DFT results

- K2Ag2SeTe [P4mm]: PET-OMat-S (machine-learned potential) formation enthalpy -0.65 eV atom⁻¹
- monoclinic Pb4GeSe3Te2 [Cm]: PW91 m_e* 0.18 m₀
- hexagonal ordered CuSe0.5Te0.5 [P-6m2], ε_[0001] = +0.8%, uniaxial: DFT-PBE electronic density of states near the Fermi level (within about 0.2 eV) 0.589 states/eV per atom, average v_F 6.324 10⁵ m/s
- orthorhombic Ni3AgAl4 [Cmmm], (001) biaxial strain, ε = +0.75%: DFT-PBEsol lattice parameter along the a axis 6.106 Å, unit-cell edge length b 11.93 Å, lattice constant c 2.816 Å, ρ 6.348 g/cc, mean nearest-neighbour (NN) spacing 2.533 Å, shortest bond length from Ni to its first coordination sphere 2.503 Å
- orthorhombic Fe2S2O9 [Fdd2]: PBE+U maximum site-projected spin moment 3.540 μ_B
- hexagonal MnZnSe2 [P-6m2]: DFT-PBEsol atomic volume 22.6 Å3/atom
- orthorhombic ordered CaZrSe1.5Te1.5 [Amm2]: DFT-PBE atomic volume 32.9 Å3/atom
- orthorhombic Fe2CoPt3Ni2 [Pmm2]: DFT-PBE first-shell Fe bond distance (max.) 2.727 Å
- SrSc2HfO6 [Imm2], +1.5% biaxial strain in the (001) plane: DFT-PBE m_e* 1.44 m₀
- monoclinic SnPtS4 [P2/m]: DFT-PBE (remark: doubtful: it includes the strain energy of another functional's geometry) formation enthalpy -0.37 eV atom⁻¹
- hexagonal Ac3Ge [P63/mmc]: DFT-r2SCAN (remark: doubtful) electronic density of states near the Fermi level (within about 0.2 eV) 0.951 states/eV per atom
- ZrTiFe2H2 [Amm2]: PBE+rVV10L magnetic moment 0.10 μB/atom
- WMoSe4, sheet: DFT-r2SCAN calculated E_g 1.56 eV
- monoclinic GeSi2O6 [C2], (010) biaxial strain, ε_∥ = +3.6%, ε_⊥ = 0: DFT-PBE elastic strain energy 10.55 meV per atom, mean in-plane normal stress in the tension-positive convention 3.479 GPa
- LiBiHfZrO6 [I-4]: DFT-PBE (remark: doubtful) hole eff. mass (directional harmonic avg.) 1.462 m₀
- MnB8C6 [Imma]: DFT-PBE maximum site-projected spin moment 3.700 μ_B